{"formula": "ZrPdSb", "sg": "Pnma", "case": "(001) surface, 7.9 Å film", "xc": "HISS", "computed band gap [eV]": 0.00}
{"formula": "InGaSSe", "sg": "P3m1", "case": "sheet, 1 layer", "xc": "rVV10", "electron effective mass [m_e]": 0.19}
{"formula": "NiCoTi2Si2", "sg": "Pmc2_1, orthorhombic", "xc": "DFT (PBEsol)", "formation energy [eV/atom]": -0.90}
{"formula": "NiCoLa2O6(11-20) surface", "sg": "R-3, rhombohedral", "case": "5.4 Å thick layer", "xc": "hybrid DFT (HSE06)", "largest spin moment on one atom [μB]": 1.767}
{"formula": "Au2Ag2GeSb3", "sg": "P4/mmm, tetragonal", "xc": "DFT (r2SCAN)", "formation energy [eV/atom]": 0.16}
{"formula": "MoWS3Se", "sg": "Pmc2_1, orthorhombic", "case": "ultrathin sheet, 1L", "xc": "PET-MAD-S 1.6+D3(BJ) (machine-learned potential)", "formation energy [eV/atom]": -0.86}
{"formula": "VHf2NaF11", "sg": "C2/m, monoclinic", "case": "neutral F vacancy (Vac_F) (site 5 of 5), 30 atoms per supercell", "xc": "r²SCAN0", "computed widest gap near the Fermi level [eV]": 5.178, "computed gap between filled and empty levels [eV]": 3.344, "net spin moment of the cell [μB]": 7, "largest spin moment on one atom [μB]": 2.840}
{"formula": "Pt5Se6Te4", "sg": "P-1, triclinic", "case": "P incorporated on the Se sublattice (PSe) (site 2 of 3), 1 in every 12 substituted", "xc": "BEEF-vdW", "density of states within about 0.4 eV of the Fermi level [states/eV per atom]": 0.339}
{"formula": "Sc8As3PSe4", "sg": "R-3m, rhombohedral", "xc": "hybrid DFT (HSE06)", "formation energy [eV/atom]": -1.76}
{"formula": "SnZrS4", "sg": "P2_1/m, monoclinic", "case": "ultrathin sheet, 1L", "xc": "TASK", "ionization potential [eV]": 7.11}
{"formula": "BiLuO3(11-20) surface", "sg": "R3c, rhombohedral", "case": "11.8 Å thick layer", "xc": "hybrid DFT (HSE06)", "computed smallest direct gap [eV]": 3.861}
{"formula": "Ga5NiSc6(010) surface", "sg": "Cmmm, orthorhombic", "case": "6.9 Å thick layer", "xc": "r²SCAN+rVV10", "computed band gap [eV]": 0.00}
{"formula": "Ni2Ge", "sg": "P63/mmc", "case": "Ta substituting for Ge, 25% Ta", "xc": "DFT-LDA", "density of states within about 0.4 eV of the Fermi level [states/eV per atom]": 0.624}
{"formula": "Mg3Ca", "sg": "P6_3/mmc, hexagonal", "xc": "r²SCAN+SOC", "density of states within about 0.4 eV of the Fermi level [states/eV per atom]": 0.550}
{"formula": "cadmium diarsenide (CdAs2)", "sg": "P4_12_12, tetragonal", "case": "(100) face, 8.4 Å thick layer", "xc": "DFT (r2SCAN)", "electron affinity [eV]": 4.25}
{"formula": "WMo5Ge6Si6", "sg": "Amm2, orthorhombic", "xc": "r²SCAN+rVV10", "density of states within about 0.4 eV of the Fermi level [states/eV per atom]": 0.137, "energy of mixing from WGeSi and MoGeSi in the Fmm2 structure [meV/atom]": -0.880}
{"formula": "Au2NiSc3", "sg": "P4/mmm, tetragonal", "case": "Cu incorporated on the Ni sublattice (CuNi), 1 in every 4 substituted", "xc": "hybrid DFT (HSE06)", "substitution energy [eV]": 0.38}
{"formula": "InCdSbS(11-20) surface", "sg": "R3m, rhombohedral", "case": "11.0 Å thick layer", "xc": "PBEsol+D3(BJ)", "electron affinity [eV]": 3.92}
{"formula": "MoSnIn2O8", "sg": "Cmmm, orthorhombic", "xc": "WC", "hole mass (harmonic mean over directions) [m_e]": 1.901}
{"formula": "Ti3Se2S3Te", "sg": "P1, triclinic", "xc": "r²SCAN+D3(BJ)", "volume [Å³/atom]": 21.6}
{"formula": "Ga3In2As4Sb(100) surface", "sg": "I-4m2, tetragonal", "case": "4.2 Å thick layer", "xc": "DFT (r2SCAN)", "mean distance to the nearest neighbour [Å]": 2.475, "distance between the film's outermost nuclei [Å]": 3.818, "shortest distance between two atoms [Å]": 2.382}
{"formula": "LaRbSe2", "sg": "R-3m, rhombohedral", "xc": "DFT (PBEsol)", "computed smallest direct gap [eV]": 2.476}
{"formula": "Au6Zr2Sc", "sg": "C2/m, monoclinic", "xc": "DFT (r2SCAN)", "density of states within about 0.4 eV of the Fermi level [states/eV per atom]": 0.406}
{"formula": "NbHf2Al4C6", "sg": "R-3m, rhombohedral", "case": "vanadium incorporated on the Hf sublattice, 1 in every 8 substituted", "xc": "DFT (PBEsol)", "density of states within about 0.4 eV of the Fermi level [states/eV per atom]": 0.198}
{"formula": "Al2Nb2Ti", "sg": "P4/mbm, tetragonal", "case": "Hf incorporated on the Ti sublattice (HfTi), 1 in every 6 substituted", "xc": "DFT (r2SCAN)", "density of states within about 0.4 eV of the Fermi level [states/eV per atom]": 0.704}
{"formula": "Y2NiZn", "sg": "P4/mmm", "case": "(110) surface, 9.7 Å film", "xc": "DFT (r2SCAN)", "mean distance to the nearest neighbour [Å]": 2.778, "distance between the film's outermost nuclei [Å]": 7.457, "shortest distance between two atoms [Å]": 2.670}
{"formula": "CsTaSBr4", "sg": "C2", "case": "(100) surface, 11.3 Å film", "xc": "hybrid DFT (HSE06)", "remark": "doubtful: it includes the strain energy of another functional's geometry", "surface energy [J/m2]": 0.00}
{"formula": "Rh2IrTa3(101) surface", "sg": "P4/mmm, tetragonal", "case": "5.5 Å thick layer", "xc": "DFT (PBEsol)", "work function [eV]": 4.26}
{"formula": "AlAgCo2(11-20) surface", "sg": "P-6m2, hexagonal", "case": "4.0 Å thick layer", "xc": "HISS", "density of states within about 0.2 eV of the Fermi level [states/eV per atom]": 0.259, "largest spin moment on one atom [μB]": 2.011}
{"formula": "MgLi2Si", "sg": "F-43m, cubic", "case": "Na incorporated on the Li sublattice (NaLi) (next to 4 Li and 4 Si), 1 in every 32 substituted", "xc": "TASK", "computed widest gap near the Fermi level [eV]": 0.931, "computed gap between filled and empty levels [eV]": 0.931}
{"formula": "In3NP2", "sg": "I-4m2, tetragonal", "case": "O incorporated on the P sublattice (OP), 1 in every 10 substituted", "xc": "r²SCAN+rVV10", "substitution energy [eV]": -1.78}
{"formula": "EuAg4In8", "sg": "C2/m", "xc": "DFT (PBEsol)", "density of states within about 0.4 eV of the Fermi level [states/eV per atom]": 0.576, "spin polarisation near the Fermi level [%]": 40.89, "largest spin moment on one atom [μB]": 6.883}